Calculated properties

Ca2Au4AgGa3 (space group #115), substitutional aluminum on the gallium site (8-fold site), doped with 16.7% aluminum by PBEsol -> density of states within about 0.4 eV of the Fermi energy 0.415 states/eV per atom
Sr5Pb3F (space group #69) by LDA -> density of states within about 0.4 eV of the Fermi energy 0.589 states/eV per atom
Ti4CrPd3 (space group P4/mmm), neutral Cr vacancy, 32-atom cell by r2SCAN -> density of states within about 0.4 eV of the Fermi energy 1.118 states/eV per atom
Y6Ge2Se3S (space group P-1), neutral Se vacancy (site 2 of 2), 36-atom cell by vdW-DF-C09 -> density of states within about 0.4 eV of the Fermi energy 0.326 states/eV per atom
TaNb3W2C3 (space group #156) by r2SCAN -> density of states within about 0.4 eV of the Fermi energy 0.363 states/eV per atom
γ-TiAl, substitutional gadolinium on the titanium site, 1 out of 16 by PBEsol -> density of states within about 0.4 eV of the Fermi energy 0.899 states/eV per atom, spin polarisation near the Fermi level -0.55 %, total magnetization of the cell 7.43 μB, largest atomic spin magnetic moment 7.060 μB
Ti5C3Si2 (space group #12) by r²SCAN+D3(BJ)-ATM -> density of states within about 0.4 eV of the Fermi energy 0.332 states/eV per atom
WIr3 (space group Pm-3m) by MS2 -> density of states within about 0.4 eV of the Fermi energy 0.750 states/eV per atom
Ca2PdCu4Ge3 (space group #115), neutral missing germanium atom (5-fold site), supercell of 30 atoms by r²SCAN+SOC -> density of states within about 0.4 eV of the Fermi energy 0.401 states/eV per atom
Pd3Ni7 (space group #187), substitutional zinc on the nickel site (site 4 of 4), doped with 3.57% zinc by r2SCAN -> density of states within about 0.4 eV of the Fermi energy 1.226 states/eV per atom, spin polarisation near the Fermi level -63.52 %, total magnetization of the cell 22.73 μB, largest atomic spin magnetic moment 0.891 μB
Ni3Pt5Si8Ge8 (space group #139) by HSE06 -> density of states within about 0.4 eV of the Fermi energy 0.283 states/eV per atom
Ti2Nb3CN4 (space group #187), neutral carbon self-interstitial, supercell of 40 atoms by HSE06 -> density of states within about 0.4 eV of the Fermi energy 0.287 states/eV per atom
Ca2Ni6GeC (space group #166) by HISS -> density of states within about 0.4 eV of the Fermi energy 0.329 states/eV per atom
La2Au3Al4Ge (space group #21), substitutional silicon on the aluminum site (site 3 of 3), 1 out of 12 by r2SCAN -> density of states within about 0.4 eV of the Fermi energy 0.360 states/eV per atom
Ta3TiMo5 (space group #8) by r2SCAN -> density of states within about 0.4 eV of the Fermi energy 0.781 states/eV per atom, Ti4Mo5–Ta4Mo5 mixing energy (Fmmm endmembers as reference) 1.974 meV atom⁻¹
Ti5VN3 (space group #65) by SOGGA11 -> density of states within about 0.4 eV of the Fermi energy 0.582 states/eV per atom
Hf2CoAl3 (space group #194) by r2SCAN -> density of states within about 0.4 eV of the Fermi energy 0.600 states/eV per atom, spin polarisation near the Fermi level 18.57 %, largest atomic spin magnetic moment 1.187 μB
Zr2VFe3 (space group #166), substitutional hafnium on the zirconium site, 1 out of 8 by r²SCAN+rVV10 (remark: doubtful) -> density of states within about 0.4 eV of the Fermi energy 0.764 states/eV per atom, spin polarisation near the Fermi level 19.59 %, total magnetization of the cell 15.54 μB, largest atomic spin magnetic moment 2.395 μB
Ti7AgC8 (space group Fmmm), close pair by HSE06 -> density of states within about 0.4 eV of the Fermi energy 0.204 states/eV per atom
Pt4CuAl7 (space group #160), neutral oxygen interstitial, supercell of 48 atoms by BEEF-vdW -> density of states within about 0.4 eV of the Fermi energy 0.380 states/eV per atom
NbSn2S6 (space group #12), substitutional indium on the tin site, 1 out of 12 by r2SCAN (remark: doubtful: the cells may differ in a second way, such as a distortion that only some of them made, so their differences needn't come from the stated change) -> density of states within about 0.4 eV of the Fermi energy 0.235 states/eV per atom
Hf3ZrBi2P2 (space group #156), substitutional antimony on the bismuth site (next to 6 Hf), doped with 12.5% antimony by MGGAC -> density of states within about 0.4 eV of the Fermi energy 0.283 states/eV per atom
Pd13Te3 (space group Fd-3m), Br substituting for Te (site 2 of 2), 1 in 6 by PBEsol -> density of states within about 0.4 eV of the Fermi energy 0.632 states/eV per atom
Sc3Sb2Te (space group #194), substitutional phosphorus on the tellurium site, 1 out of 6 by mBEEF -> density of states within about 0.4 eV of the Fermi energy 0.386 states/eV per atom
Ag8In3 (space group C2/m) by HISS -> density of states within about 0.4 eV of the Fermi energy 0.229 states/eV per atom
Zr6PtIn (space group #200) by PBEsol -> density of states within about 0.4 eV of the Fermi energy 1.029 states/eV per atom
C15 TaV2, substitutional manganese on the vanadium site, 1 out of 16 by PBEsol -> density of states within about 0.4 eV of the Fermi energy 1.149 states/eV per atom
Ti3W5 (space group #12) by r2SCAN -> density of states within about 0.4 eV of the Fermi energy 0.909 states/eV per atom
Y4Zn3Al (space group #166), substitutional magnesium on the zinc site (site 2 of 2), doped with 8.33% magnesium by LDA -> density of states within about 0.4 eV of the Fermi energy 0.832 states/eV per atom
CaCoMnGe2 (space group #119), neutral missing cobalt atom, supercell of 25 atoms by optPBE-vdW -> density of states within about 0.4 eV of the Fermi energy 0.648 states/eV per atom, spin polarisation near the Fermi level -7.85 %, total magnetization of the cell 13.04 μB, largest atomic spin magnetic moment 2.756 μB
W2B (space group I4/mcm), Cr substituting for W, 1 in 16 by MVS -> density of states within about 0.4 eV of the Fermi energy 0.503 states/eV per atom
Hf3Cu4Si4 (space group #12), substitutional indium on the silicon site (3-fold site), 1 out of 12 by r2SCAN -> density of states within about 0.4 eV of the Fermi energy 0.362 states/eV per atom